| Formula | Symmetry | Case | Method | Remark | Result |
|---|---|---|---|---|---|
| tetragonal niobium tetratelluride(110) surface | P4/mcc | film 9.4 angstroms in thickness | PBE | - | average nearest-neighbor distance ⟨dNN⟩ 2.859 angstrom; film thickness t from the outermost nuclear positions 8.492 angstrom; smallest interatomic separation 2.828 angstrom |
| trigonal Te | P3121 | (0001) surface, 4.0 Å film | PBEsol | doubtful | average nearest-neighbor distance ⟨dNN⟩ 2.588 angstrom; smallest interatomic separation 2.588 angstrom |
| rhombohedral CNTi2(10-10) surface | R-3m | film 5.2 angstroms in thickness | PBEsol | - | average nearest-neighbor distance ⟨dNN⟩ 1.944 angstrom; film thickness t from the outermost nuclear positions 4.178 angstrom; smallest interatomic separation 1.915 angstrom |
| orthorhombic CrMoO4(100) surface | Cmmm | film 6.5 angstroms in thickness | PBE | not the ground state | average nearest-neighbor distance ⟨dNN⟩ 1.871 angstrom; film thickness t from the outermost nuclear positions 6.169 angstrom; smallest interatomic separation 1.791 angstrom |
| rhombohedral GeSb2Se2Te2 | R3m | atomically thin sheet, 1 monolayer | rev-vdW-DF2 | - | average nearest-neighbor distance ⟨dNN⟩ 2.893 angstrom; separation of the outermost nuclei along the surface normal 10.62 angstrom; unit-cell edge length a 4.125 angstrom |
| cubic GaLiMg2(110) surface | Fm-3m | film 9.2 angstroms in thickness | LDA | - | average nearest-neighbor distance ⟨dNN⟩ 2.808 angstrom; film thickness t from the outermost nuclear positions 7.255 angstrom; smallest interatomic separation 2.783 angstrom |
| TiNbSi4 | F222 | (110) surface, 8.3 Å film | PBEsol | - | average nearest-neighbor distance ⟨dNN⟩ 2.492 angstrom; film thickness t from the outermost nuclear positions 7.463 angstrom; smallest interatomic separation 2.431 angstrom |
| stishovite (silica) | - | (001) slab, film 4.0 angstroms in thickness | PBE | - | average nearest-neighbor distance ⟨dNN⟩ 1.665 angstrom; film thickness t from the outermost nuclear positions 2.988 angstrom; smallest interatomic separation 1.635 angstrom |
| In3GaAlAs5 | R3m | (11-20) surface, 6.3 Å film | PBEsol | - | average nearest-neighbor distance ⟨dNN⟩ 2.520 angstrom; film thickness t from the outermost nuclear positions 4.865 angstrom; smallest interatomic separation 2.429 angstrom |
| rhombohedral antimony(11-20) surface | - | film 4.3 angstroms in thickness | PBEsol | - | average nearest-neighbor distance ⟨dNN⟩ 2.874 angstrom; film thickness t from the outermost nuclear positions 1.826 angstrom; smallest interatomic separation 2.874 angstrom |
| cubic cesium hexabromoselenate(111) surface | Fm-3m | film 6.2 angstroms in thickness | r2SCAN | - | average nearest-neighbor distance ⟨dNN⟩ 2.848 angstrom; film thickness t from the outermost nuclear positions 2.999 angstrom; smallest interatomic separation 2.597 angstrom |
| rhombohedral ordered InTe0.5Se0.5 | R3m | atomically thin sheet, layer count 2 | PBE+D3(BJ) | - | average nearest-neighbor distance ⟨dNN⟩ 2.753 angstrom; separation of the outermost nuclei along the surface normal 13.96 angstrom; average spacing between adjacent layers 8.480 angstrom |